Simulation summary

Task: estimate the DFT-r2SCAN result for BaCaPd2 (Amm2).
Answer: absorption of a small sphere in water (400 to 700 nm) 22 μm²/μm³ and absorption of a small sphere in water (700 to 1350 nm) 6.9 μm²/μm³

Task: estimate the DFT-r2SCAN result for Y2AgAu (Fm-3m).
Answer: absorption of a small sphere in water (400 to 700 nm) 32 μm²/μm³ and absorption of a small sphere in water (700 to 1350 nm) 7.2 μm²/μm³

Q: What does DFT-r2SCAN give for HfP2 (Pnma)?
A: The absorption of a small sphere in water (400 to 700 nm) is 7.5 μm²/μm³ and the absorption of a small sphere in water (700 to 1350 nm) is 3.4 μm²/μm³.

Task: estimate the DFT-r2SCAN result for Pd6Au2In (C2/m).
Answer: absorption of a small sphere in water (400 to 700 nm) 19 μm²/μm³ and absorption of a small sphere in water (700 to 1350 nm) 4.1 μm²/μm³

Task: estimate the DFT-r2SCAN result for Ti5Co4Au (P4/mmm).
Answer: absorption of a small sphere in water (400 to 700 nm) 9.7 μm²/μm³ and absorption of a small sphere in water (700 to 1350 nm) 6.6 μm²/μm³

Q: What does DFT-r2SCAN give for BaLaIn6 (Pmm2)?
A: The absorption of a small sphere in water (400 to 700 nm) is 14 μm²/μm³ and the absorption of a small sphere in water (700 to 1350 nm) is 3.8 μm²/μm³.

Q: What does DFT-r2SCAN give for MgNi4Cu (F-43m)?
A: The absorption of a small sphere in water (400 to 700 nm) is 18 μm²/μm³ and the absorption of a small sphere in water (700 to 1350 nm) is 4.4 μm²/μm³.

Q: What does r2SCAN+rVV10 give for SrSn6Bi2 (C2/m)?
A: The absorption of a small sphere in water (400 to 700 nm) is 11 μm²/μm³ and the absorption of a small sphere in water (700 to 1350 nm) is 2.8 μm²/μm³.

Q: What does DFT-r2SCAN give for Ba4Ag3Zn (Pmm2)?
A: The absorption of a small sphere in water (400 to 700 nm) is 41 μm²/μm³ and the absorption of a small sphere in water (700 to 1350 nm) is 6.9 μm²/μm³.

Q: What does DFT-r2SCAN give for Sr2YRh4Sn3 (P-4m2)?
A: The absorption of a small sphere in water (400 to 700 nm) is 18 μm²/μm³ and the absorption of a small sphere in water (700 to 1350 nm) is 6.6 μm²/μm³.

Task: estimate the DFT-r2SCAN result for La2Cu3GaGe4 (P-4m2).
Answer: absorption of a small sphere in water (400 to 700 nm) 13 μm²/μm³ and absorption of a small sphere in water (700 to 1350 nm) 5.0 μm²/μm³

Q: What does DFT-r2SCAN give for TaNbCrMn (F-43m)?
A: The absorption of a small sphere in water (400 to 700 nm) is 7.9 μm²/μm³ and the absorption of a small sphere in water (700 to 1350 nm) is 4.8 μm²/μm³.

Task: estimate the DFT-r2SCAN result for RhAu4 (I4/m).
Answer: absorption of a small sphere in water (400 to 700 nm) 14 μm²/μm³ and absorption of a small sphere in water (700 to 1350 nm) 3.9 μm²/μm³

Task: estimate the DFT-r2SCAN result for Hf5S8 (C2/m).
Answer: absorption of a small sphere in water (400 to 700 nm) 13 μm²/μm³ and absorption of a small sphere in water (700 to 1350 nm) 13 μm²/μm³

Q: What does DFT-r2SCAN give for Ba2MgPd4Sn3 (P-4m2)?
A: The absorption of a small sphere in water (400 to 700 nm) is 32 μm²/μm³ and the absorption of a small sphere in water (700 to 1350 nm) is 6.7 μm²/μm³.

Task: estimate the DFT-r2SCAN result for Ba2InGa3Sn4 (P-4m2).
Answer: absorption of a small sphere in water (400 to 700 nm) 11 μm²/μm³ and absorption of a small sphere in water (700 to 1350 nm) 4.6 μm²/μm³

Task: estimate the DFT-r2SCAN result for HfOs2 (P63/mmc).
Answer: absorption of a small sphere in water (400 to 700 nm) 11 μm²/μm³ and absorption of a small sphere in water (700 to 1350 nm) 3.3 μm²/μm³

Task: estimate the DFT-r2SCAN result for Zn3GaAl12 (P4/mmm).
Answer: absorption of a small sphere in water (400 to 700 nm) 3.1 μm²/μm³ and absorption of a small sphere in water (700 to 1350 nm) 1.1 μm²/μm³

Task: estimate the DFT-r2SCAN result for La2AuZn3 (Pmm2).
Answer: absorption of a small sphere in water (400 to 700 nm) 29 μm²/μm³ and absorption of a small sphere in water (700 to 1350 nm) 4.7 μm²/μm³

Q: What does DFT-r2SCAN give for LaPtGe (P-6m2)?
A: The absorption of a small sphere in water (400 to 700 nm) is 21 μm²/μm³ and the absorption of a small sphere in water (700 to 1350 nm) is 7.0 μm²/μm³.

Q: What does DFT-r2SCAN give for Cu5Sn (F-43m)?
A: The absorption of a small sphere in water (400 to 700 nm) is 16 μm²/μm³ and the absorption of a small sphere in water (700 to 1350 nm) is 4.8 μm²/μm³.

Q: What does DFT-r2SCAN give for Pd3Au2Zn4 (C2/m)?
A: The absorption of a small sphere in water (400 to 700 nm) is 31 μm²/μm³ and the absorption of a small sphere in water (700 to 1350 nm) is 2.7 μm²/μm³.

Q: What does DFT-r2SCAN give for Hf3Zr3GeSb2 (P-62m)?
A: The absorption of a small sphere in water (400 to 700 nm) is 18 μm²/μm³ and the absorption of a small sphere in water (700 to 1350 nm) is 3.6 μm²/μm³.

Q: What does DFT-r2SCAN give for Pd5AgGe2 (Immm)?
A: The absorption of a small sphere in water (400 to 700 nm) is 19 μm²/μm³ and the absorption of a small sphere in water (700 to 1350 nm) is 5.3 μm²/μm³.